Computed values

Task: estimate the HSE result for YInN₂ (No. 62).
Answer: magnetic moment 0.00 Bohr magnetons per atom

Q: What does r²SCAN give for Nb₆FeAl (No. 200)?
A: The magnetic moment is 0.00 Bohr magnetons per atom.

Task: estimate the r²SCAN result for In₃GaP₄ (No. 215).
Answer: magnetic moment 0.00 Bohr magnetons per atom

Task: estimate the r²SCAN result for Cu₂Ge (No. 194).
Answer: magnetic moment 0.00 Bohr magnetons per atom

Task: estimate the r²SCAN result for MgFeCrO₄ (No. 74).
Answer: magnetic moment 0.29 Bohr magnetons per atom

Q: What does r²SCAN give for InTe (Fm-3m)?
A: The magnetic moment is 0.00 Bohr magnetons per atom.

Task: estimate the r²SCAN+U result for Sr₅Cu₂O₈ (No. 139).
Answer: magnetic moment 0.00 Bohr magnetons per atom

Task: estimate the r²SCAN result for Sm₂ReO₅ (No. 85) (remark: 4f moments left out).
Answer: magnetic moment 0.00 Bohr magnetons per atom

Q: What does GGA-PBEsol give for Rb₂S₃ (dirubidium trisulfide) (No. 36)?
A: The magnetic moment is 0.00 Bohr magnetons per atom.

Task: estimate the r²SCAN+rVV10 result for Sc₃Se₂S₂ (No. 12).
Answer: magnetic moment 0.00 Bohr magnetons per atom

Task: estimate the r²SCAN result for KPO₂F₂ (potassium difluorophosphate) (No. 62).
Answer: magnetic moment 0.00 Bohr magnetons per atom

Q: What does r²SCAN give for TiWTc2 (Fm-3m)?
A: The magnetic moment is 0.00 Bohr magnetons per atom.

Q: What does HSEsol give for In₄SnSe₈ (No. 160)?
A: The magnetic moment is 0.00 Bohr magnetons per atom.

Q: What does r²SCAN+U give for columbite-type NiV2O6 (Pbcn) (remark: the magnetic order is undecided)?
A: The magnetic moment is 0.22 Bohr magnetons per atom.

Q: What does r²SCAN+rVV10 give for Sn₃WO₆ (No. 15)?
A: The magnetic moment is 0.00 Bohr magnetons per atom.

Q: What does HSE give for RbTl₃(TeO₃)₂ (No. 150)?
A: The magnetic moment is 0.00 Bohr magnetons per atom.